Calculated properties

Within r²SCAN, the (112) surface of IrPt5Sn2 (I4mm) is found to have a surface formation energy of 1.34 J m⁻².
The (010) surface of Rh2Si (Pnma) was studied in r²SCAN, where its surface formation energy equals 2.19 J m⁻².
the tetragonal ZrGa₂(112) surface (I4/mmm, No. 139) was studied in r²SCAN, where its surface formation energy equals 1.12 J m⁻².
the monoclinic MoS₃Cl(201̄) surface (C2, No. 5) was studied in r2SCAN+D4, where its surface formation energy equals 0.22 J m⁻².
Within PBE, the (0001) surface of LaYRu3Ir (P-3m1) is found to have a surface formation energy of 1.32 J m⁻².
Within r²SCAN, the half-Heusler YNiSb(110) surface (no spin) is found to have a surface formation energy of 1.36 J m⁻².
the orthorhombic MgNiSi(011) surface (Pnma, No. 62) (no spin) was studied in r²SCAN, where its surface formation energy equals 1.49 J m⁻².
Within r2SCAN+rVV10, the orthorhombic CuAcO₂(100) surface (Pnma, No. 62) is found to have a surface formation energy of 0.78 J m⁻².
the cubic LaPt₃(111) surface (Pm3̄m, No. 221) was studied in PBE, where its surface formation energy equals 1.17 J m⁻².
the CsCl-type MgPd(111) surface was studied in PBE, where its surface formation energy equals 1.26 J m⁻².
Within r2SCAN+rVV10, the monoclinic CdW₂S₇(021) surface (C2, No. 5) (remark: may be polar) is found to have a surface formation energy of 0.28 J m⁻².
Within r²SCAN, a (100)-oriented surface of malanite (CuPt₂S₄) is found to have a surface formation energy of 0.57 J m⁻².
the hexagonal CsV₃SnSb₄(0001) surface (P6/mmm, No. 191) (another cut) was studied in r2SCAN+rVV10, where its surface formation energy equals 0.40 J m⁻².
the trigonal CsY₂Te₃(011̄2) surface (P3̄m1, No. 164) was studied in PBE, where its surface formation energy equals 0.25 J m⁻².
the hexagonal LaRh(101̄0) surface (P6₃/mmc, No. 194) was studied in PBE, where its surface formation energy equals 0.88 J m⁻².
the tetragonal SrS₂(100) surface (I4/mcm, No. 140) was studied in r2SCAN+rVV10, where its surface formation energy equals 0.78 J m⁻².
the tetragonal HfV₂(103) surface (I4₁/amd, No. 141) was studied in r²SCAN, where its surface formation energy equals 2.00 J m⁻².
Within r²SCAN, the cubic Cu(100) surface (Fm3̄m, No. 225) is found to have a surface formation energy of 1.76 J m⁻². Experimentally, it has a surface energy of 1.7 J/m² (single crystal, (100) face, 300 K).
the orthorhombic CsInZr₂O₆(010) surface (Immm, No. 71) (another cut) was studied in r2SCAN+rVV10 (remark: may be polar), where its surface formation energy equals 1.25 J m⁻².
The (20-21) surface of AlB2-type ZrB2 (P6/mmm) was studied in PBE, where its surface formation energy equals 3.41 J m⁻².
Within r²SCAN, the tetragonal BaRh₂GeSi(001) surface (I4mm, No. 107) is found to have a surface formation energy of 0.82 J m⁻².
Within r2SCAN+rVV10, the tetragonal YSbSe(001) surface (I4/mmm, No. 139) is found to have a surface formation energy of 0.75 J m⁻².
Within PBE, the CsCl-type VTc(211) surface is found to have a surface formation energy of 3.09 J m⁻².
Within r²SCAN, the hexagonal Au₅Sn(101̄1) surface (P6̄2m, No. 189) is found to have a surface formation energy of 0.65 J m⁻².
the beta-W(210) surface was studied in PBE, where its surface formation energy equals 3.45 J m⁻². As measured, W (Im-3m) has a mean surface energy of 2.9 J/m² (crystal-vapour).
the orthorhombic ScGe(010) surface (Cmcm, No. 63) was studied in r²SCAN, where its surface formation energy equals 1.08 J m⁻².
Within r²SCAN, the orthorhombic PaSi(001) surface (Cmcm, No. 63) is found to have a surface formation energy of 1.51 J m⁻².
the tetragonal LaGaSi(110) surface (I4₁md, No. 109) was studied in r²SCAN, where its surface formation energy equals 1.02 J m⁻².
Within r²SCAN, the monoclinic Mo₂N₃(023) surface (C2/m, No. 12) is found to have a surface formation energy of 2.37 J m⁻².
Within PBE, the CrB-type ThCo(010) surface (no spin) is found to have a surface formation energy of 0.96 J m⁻².
the orthorhombic LiAlTiO₄(001) surface (Imma, No. 74) was studied in r²SCAN, where its surface formation energy equals 1.29 J m⁻².
Within r²SCAN, the triclinic MgMoO₃(111) surface (P1̄, No. 2) is found to have a surface formation energy of 1.13 J m⁻².